First-principles data

DFT (r2SCAN) run on zinc-blende AlAs in F-43m, O on As's site next to interstitial H, charge +2, Cs symmetry, atom: the defect's H, with 1 O as neighbours finished: largest principal self-force constant with all other atoms frozen = 42.6 eV/Å², self-force constant along the middle principal axis with the rest of the lattice frozen = 4.11 eV/Å², on-site force constant along the softest direction (all other atoms fixed) = 0.97 eV/Å², E_ZP(H) − E_ZP(D) in the harmonic approximation = 87 meV
B2GP-PLYP-D3(BJ)//ωB97X-D3(BJ) run on gas-phase dissociative ionization e⁻ + Se(NEt2)(OH) → Se(OH)⁺ + NEt2 + 2 e⁻ (remark: not checked against measurements) finished: minimum energy thermochemically required for the reaction at 0 K = 11.32 eV
r2SCAN+rVV10 run on initially bare Rh(111), after adsorbing 12.1 Br per nm², removal of one surface atom as RhBr3(g), 0.75 nm² cell (remark: not checked against measurements; a rebuilt layer, which a real surface needn't reach; an upper bound; r2SCAN+rVV10's magnetism here may be an artefact) finished: lowest-energy removal cost among the sites examined, any ligands taken off the surface = 2.67 eV
DFT (r2SCAN) run on amorphous In-Ga-Zn oxide (In:Ga:Zn = 1:4:1), O atom (bonded to 1 In and 2 Ga; 3.86 Å from the defect) at an O vacancy (charge +2; the missing O was bonded to 3 Ga; nearest metals Ga at 2.4 Å, Ga at 2.8 Å, Ga at 2.9 Å, Ga at 3.2 Å and Ga at 3.3 Å) (remark: such values missed their lab check; a learned potential made the glass; includes a lasting rearrangement of the glass) finished: nuclear quadrupole coupling constant C_Q of ¹⁷O = 3.41 MHz, EFG tensor asymmetry = 0.55
DD-PBE0 on HSE06 geometries run on monoclinic HfO2, tin at the hafnium position complexed with tin at the hafnium position (Sn_Hf–Sn_Hf), charge -1, spin 1/2, about C1 symmetry, nucleus: O with 2 Sn at 2.05 to 2.43 Å and 2 Hf at 2.16 to 2.22 Å, 2.43 Å from the atom with the most spin (remark: this charge is never the stable one) finished: isotropic ¹⁷O hyperfine constant A_iso = -78.9 MHz, ¹⁷O anisotropic hfi parameter (A∥ − a)/2 = -5.27 MHz, nuclear quadrupole coupling constant of ¹⁷O = -3.58 MHz, local spin population from Voronoi analysis = 0.053 electrons
hybrid DFT (HSE06) run on diamond cubic Si, gallium at a substitutional site complexed with platinum at a substitutional site (Ga_Si–Pt_Si), charge 0, spin 1/2, about Cs symmetry, nucleus: Si with 1 Pt at 2.33 Å and 3 Si at 2.35 to 2.39 Å, 2.33 Å from the atom with the most spin, mean of 2 alike finished: local spin population from Voronoi analysis = 0.066 electrons, atomic s spin population ρ_s (PAW sphere) = 0.003 electrons, p-orbital spin population in the atom's PAW sphere = 0.017 electrons, N_d↑ − N_d↓ in the atom's PAW sphere = 0.004 electrons
ωB97M-V//r2SCAN+rVV10 run on Ge(111) with a full layer of H, one on each top Ge atom, etch step (*Ge)3GeCl + H2O(g) → (*Ge)2GeCl(OH) + *GeH (H2O breaking the Ge-Ge back bond), surface unit cell of 1.25 nm² (remark: r2SCAN+rVV10 missed its lab check on barriers) finished: intrinsic activation energy (relative to the adsorbed reactant) = 2.36 eV, E_TS − E_separated reactants = 2.15 eV, E_b,rev = 1.34 eV
G0W0@ωB97X-D3(BJ)//ωB97X-D3(BJ) run on gaseous PFBr2, name: dibromofluorophosphine finished: binding energy of the occupied level numbered 7 from the HOMO, degenerate sets counted once = 16.8 eV, binding energy of the occupied level numbered 8 from the HOMO, degenerate sets counted once = 17.1 eV, binding energy of the occupied level numbered 9 from the HOMO, degenerate sets counted once = 17.2 eV